{"compound": "YMg5Rh", "space_group": "Cmcm, No. 63", "system": "(010) face, top layer half a plane of Mg, then 2 Mg and Y", "method": "r2SCAN", "outward displacement of the outermost Mg atoms relative to the slab centre [angstrom]": -0.09}
{"compound": "Ca5Sb3", "space_group": "P63/mcm, No. 193", "system": "neutral vacant calcium site, Wyckoff position 4d (1/3, 2/3, 0), Ca-rich conditions", "method": "r2SCAN+rVV10", "ΔEf without atomic relaxation [eV]": 2.39, "net moment change [μB]": -1.5}
{"compound": "Nb0.5Cr0.5Si2", "space_group": "P6222", "system": "random alloy", "method": "r2SCAN", "mean atomic volume [Å^3/atom]": 13.2}
{"compound": "lacunar spinel GaMo4S8", "space_group": "F-43m, No. 216", "system": "neutral vacant gallium site, Ga-rich conditions", "method": "r2SCAN", "ΔEf without atomic relaxation [eV]": 3.81, "net moment change [μB]": -3}
{"compound": "ZnAs2", "space_group": "P21/c", "system": "(001) surface, ending in ZnAs over ZnAs and 2 As, from the bulk band edges", "method": "HSE06", "E_vac − E_CBM [eV]": 3.88}
{"compound": "perovskite calcium zirconium sulfide", "system": "vacant zirconium site", "method": "HSE06", "transition level (4+/2+) above Ev [eV]": 0.54, "transition level (4+/2+) below Ec [eV]": 1.49, "transition level (2+/0) above Ev [eV]": 0.63, "transition level (2+/0) below Ec [eV]": 1.40, "transition level (0/4-) above Ev [eV]": 1.22, "transition level (0/4-) below Ec [eV]": 0.81}
{"compound": "NdMoO4Br", "space_group": "P-1, No. 2", "system": "nitrogen substitutional on oxygen, 2i site at (0.19, 0.43, 0.7)", "method": "r2SCAN with HSE06 band edges", "remark": "further charges may be stable", "emission linewidth at room temperature for electron capture by the 0 charge state [eV]": 0.56}
{"compound": "Sr3ScSb3", "space_group": "P21/c, No. 14", "system": "(010) face, top layer Sb, then Sr, half a plane of Sr, half a plane of Sr and ScSb2, from the bulk band edges", "method": "r2SCAN+rVV10", "ionization potential (IP) [eV]": 4.01}
{"compound": "InAl3Sb4", "space_group": "P-43m", "system": "interstitial H", "method": "HSE06", "transition level (+/-) above Ev [eV]": 0.70, "transition level (+/-) below Ec [eV]": 0.81}
{"compound": "BiSiTe3", "space_group": "P-31m, No. 162", "system": "arsenic substitutional on tellurium", "method": "HSE06", "acceptor level (0/-) above Ev [eV]": 0.02, "acceptor level (0/-) below Ec [eV]": 1.16}
{"compound": "ZnInGeAs3", "space_group": "Cm", "system": "C on As's site, site 2a at 0.51 0 0.23", "method": "r2SCAN+rVV10 with HSE06 band edges", "acceptor level (0/-) above Ev [eV]": 0.04, "acceptor level (0/-) below Ec [eV]": 0.26}
{"compound": "CoB", "space_group": "Pnma", "system": "(001) surface, ending in CoB over CoB", "method": "r2SCAN", "work function [eV]": 4.86}